Calculated properties

unsupported 8-cation-layer ZrO2 (110) slab cleaved from the monoclinic P21/c phase, ε_∥ = -3% (biaxial), no surface passivation; r²SCAN+rVV10 (remark: not checked against measurements); mean bond length of O bound to 2 cations (at the surface) 1.98 Å; mean Bader charge of O bound to 2 cations (at the surface) -1.24 e; mean bond length of O bound to 3 cations (at the surface) 2.09 Å; mean Bader charge of O bound to 3 cations (at the surface) -1.31 e
isolated slab with 6 metal-atom layers built from bulk ferroelectric Pca21 Hf0.5Zr0.5O2 in the (100) orientation, alternating hafnium and zirconium planes, polar along c, oxygen atoms added in peroxide form, 1 for every 26 Å² of each face; r²SCAN+rVV10 (remark: not checked against measurements); mean bond length of O bound to 2 cations (at the polarization's negative face) 2.01 Å; mean Bader charge of O bound to 2 cations (at the polarization's negative face) -1.24 e; mean bond length of O bound to 3 cations (at the polarization's negative face) 2.09 Å; mean Bader charge of O bound to 3 cations (at the polarization's negative face) -1.30 e; mean bond length of O bound to 4 cations (at the polarization's negative face) 2.22 Å; mean Bader charge of O bound to 4 cations (at the polarization's negative face) -1.34 e